r2SCAN + SOC predicts that BaCdPF in P4/nmm has a undoped carriers of each sign (900 K) of 1.1e+16 per cm³. r2SCAN + SOC predicts that CaIrIn4 in Pmma (remark: The undoped crystal's own electrons and holes change the coefficient by 10 μV/K or more up to 10²¹ per cm³ at 300 K, up to 10²¹ at 600 K and up to 10²¹ at 900 K, and the second set's often at heavier doping and lower temperature too. Those values, of which some even have their sign reversed, hang on the overlap, and on giving electrons and holes the same relaxation time. HSE06 gives these bands no gap) has a undoped carriers of each sign (300 K) of 3.3e+21 per cm³, a undoped carriers of each sign (600 K) of 3.3e+21 per cm³ and a undoped carriers of each sign (900 K) of 3.3e+21 per cm³.